First-principles data

DFT (PBE) run on rhombohedral Nb2CAl (R-3m, No. 166) finished: DOS within ~0.4 eV of E_F = 0.547 states/eV per atom
DFT (PBEsol) run on PtNi2 (Immm), neutral Pt vacancy, 27-atom cell finished: DOS within ~0.4 eV of E_F = 1.439 states/eV per atom, spin polarization near the Fermi level = -54.85 %, total spin magnetic moment of the cell = 16.24 μ_B, maximum local spin moment = 0.803 μ_B
revPBE run on trigonal Zr2Mo2S7Br (P3m1, No. 156), intermediate pair (remark: doubtful) finished: DOS within ~0.4 eV of E_F = 0.367 states/eV per atom
DFT (PBE) run on tetragonal FePt2Ni (P4/mmm, No. 123), Ni-site Al, doped with 12.5% aluminum finished: DOS within ~0.4 eV of E_F = 1.070 states/eV per atom, spin polarization near the Fermi level = -36.51 %, total spin magnetic moment of the cell = 32.81 μ_B, maximum local spin moment = 2.995 μ_B
DFT (PBE) run on rock-salt TiC (Fm-3m, No. 225) finished: DOS within ~0.4 eV of E_F = 0.154 states/eV per atom
DFT (PBE) run on rhombohedral Ti2CN (R-3m, No. 166), neutral H interstitial defect, 28 atoms per supercell finished: DOS within ~0.4 eV of E_F = 0.322 states/eV per atom
PBE+D3(BJ) run on monoclinic Pt5SSe7Te2 (Cm, No. 8), Se-site Cl (site 7 of 7), doped with 7.14% chlorine finished: DOS within ~0.4 eV of E_F = 0.310 states/eV per atom
SCAN run on hexagonal TiMoN2 (P-6, No. 174), Mo-site Nb (site 1 of 3), doped with 11.1% niobium finished: DOS within ~0.4 eV of E_F = 0.167 states/eV per atom
DFT (PBE) run on trigonal TaSi4C5 (P3m1, No. 156), Ta-site Lu, substituted fraction x = 1/4 finished: DOS within ~0.4 eV of E_F = 0.153 states/eV per atom
DFT (LDA) run on Zn3Ti2Ge3 (C2/m), Ga substituting for Zn (next to 6 Ge, 4 Ti and 2 Zn), 1 in 9 finished: DOS within ~0.4 eV of E_F = 0.369 states/eV per atom
DFT (PBEsol) run on orthorhombic MnCoSi (Pnma, No. 62) finished: DOS within ~0.4 eV of E_F = 0.837 states/eV per atom, spin polarization near the Fermi level = -5.65 %, maximum local spin moment = 2.402 μ_B; vs measured: ordered moment 2.6 μB (TiNiSi type, for Mn)
DFT (PBEsol) run on tetragonal YMo4N5 (P4/mmm, No. 123), neutral Mo-site vacancy, 30 atoms per supercell finished: DOS within ~0.4 eV of E_F = 0.537 states/eV per atom
TPSS run on cubic Pt3Bi2S2 (I2_13, No. 199), S-site Br, substituted fraction x = 1/8 finished: DOS within ~0.4 eV of E_F = 0.256 states/eV per atom
DFT (PBEsol) run on rhombohedral Ga2AlBSb4 (R3m, No. 160), neutral native Sb interstitial, 32 atoms per supercell finished: DOS within ~0.4 eV of E_F = 0.145 states/eV per atom
DFT (PBEsol) run on tetragonal Ta3Al5 (P4/mmm, No. 123) finished: DOS within ~0.4 eV of E_F = 0.441 states/eV per atom
DFT (r2SCAN) run on NiAs-type CrSb (P6_3/mmc, No. 194), (11-20) facet, 4.0 Å thick film finished: DOS within ~0.4 eV of E_F = 0.410 states/eV per atom, spin polarization near the Fermi level = 65.63 %, maximum local spin moment = 3.531 μ_B